compound & symmetry & theory & result \\
\hline
C7H14N4O5S & P1 & r2SCAN+rVV10 & mean Bader charge (C) 0.62 e; mean Bader charge (H) 0.35 e; mean Bader charge (O) -1.19 e; mean Bader charge (N) -0.83 e; mean Bader charge (S) -0.01 e \\
KTlHgSe2 & Pccm & r2SCAN+rVV10 & distance to the next valence band 0.37 eV \\
VMnPtGa & F-43m & r2SCAN & nearest neighbours (Mn–Pt) 2.65 Å; nearest neighbours (V–Ga) 2.65 Å; nearest neighbours (V–Mn) 2.65 Å \\
La4CoRu3Si4 & P-4m2 & r2SCAN & states at the Fermi level 0.64 per eV per atom \\
AgMgRuF6 & P-31c & r2SCAN & site moments (Ru) 0.66 μB \\
NaAsP2O8 & C2/m & r2SCAN & nearest neighbours (P–O) 1.47 Å; nearest neighbours (As–O) 1.79 Å; nearest neighbours (Na–O) 2.38 Å \\
Pd5Pt6Au & Immm & r2SCAN & states at the Fermi level per eV per atom of its element (Pd 4d) 1.50; states at the Fermi level per eV per atom of its element (Pt 5d) 1.70; states at the Fermi level per eV per atom of its element (Au 5d) 0.45 \\
BaLa2Ti3O10 & Cmcm & r2SCAN shifted to the HSE06 gap & refractive index at 589 nm (along a) 2.21; refractive index at 589 nm (along b) 2.23; refractive index at 589 nm (along c) 2.22 \\
Na2GaRhO4 & P2/m & r2SCAN & mean Bader charge (Na) 0.87 e; mean Bader charge (Ga) 1.92 e; mean Bader charge (Rh) 1.28 e; mean Bader charge (O) -1.23 e \\
Nb5Mo4Mn & P4/mmm & r2SCAN & largest spin moment within a sphere 2.75 μB \\
Tl3Cr2Cl7 & I4/mmm & r2SCAN+U+rVV10 & sizes of spin moments (with spin-orbit coupling, Cr) 3.53 μB; net spin moment (with spin-orbit coupling) 8.00 μB per formula unit \\
TlPaOS2 & P4/mmm & r2SCAN & electron effective mass 1.90 electron masses \\
Zr3ZnIn & P21/m & r2SCAN & mean interband ε2 from 800 to 2500 nm 39 \\
Ca4In5Ga2 & P2/m & r2SCAN & mean Bader charge (Ca) 1.32 e; mean Bader charge (In) -0.69 e; mean Bader charge (Ga) -0.92 e \\
SrPdAu11 & C2/m & r2SCAN & volume 19.2 Å³ per atom \\
Mg15Sn & P-6m2 & r2SCAN & reflectance (450 nm) 89 %; reflectance (550 nm) 89 %; reflectance (633 nm) 88 %; reflectance (650 nm) 88 % \\
Rh3Zn7 & C2/m & r2SCAN & resistivity times mean free path along worst axis 22.7 ×10⁻¹⁶ Ω m² \\
HfTaO3N & P21 & r2SCAN & electron mass (at 8° from [101]) 1.1 m_e; electron mass (along b) 2.1 m_e; electron mass (at 5° from [10−1]) 2.4 m_e \\
KAu(SeO4)2 & C2/m & r2SCAN shifted to the HSE06 gap & refractive index at 589 nm (at 27° from c) 1.75; refractive index at 589 nm (along b) 1.98; refractive index at 589 nm (at 54° from a) 2.04 \\
BaMg6Ag2 & P4/mmm & r2SCAN & states at the Fermi level per eV per atom of its element (Ba 5d) 0.86; states at the Fermi level per eV per atom of its element (Ag 4d) 0.032 \\
La3Mg2Zn9 & Immm & r2SCAN & reflectance (450 nm) 64 %; reflectance (550 nm) 62 %; reflectance (633 nm) 63 %; reflectance (650 nm) 63 % \\
Ac2Cu2O5 & C2/m & r2SCAN & theoretical band gap 0.93 eV \\
anti-ThCr2Si2-type Ho2BiO2 & - & r2SCAN & interband ε2 (0.5 eV) 12; interband ε2 (0.75 eV) 2.5; interband ε2 (1 eV) 0.96; interband ε2 (1.25 eV) 0.45; interband ε2 (1.5 eV) 0.24; interband ε2 (2 eV) 0.15 \\
Ag7SeS3 & Cm & r2SCAN & volume 20.7 Å³ per atom \\